Simulation summary

ZnAgF6 (P-31c) by DFT (r2SCAN) -> avg. Bader charge (Ag) 1.79 e, avg. Bader charge (Zn) 1.63 e, avg. Bader charge (F) -0.57 e